* Ca5In2As6 [Pbam]: r²SCAN+rVV10 maximum directional lattice thermal conductivity at 300 K from the Boltzmann transport equation with r2SCAN 3.11 W m⁻¹ K⁻¹